Simulation summary

Q: What does r²SCAN+D3(BJ)-ATM give for a (11-20)-oriented Ca1 O6 Sn1 Te1 surface (P312, #149) (7.9 Å thick film)?
A: The ionization potential is 7.19 eV.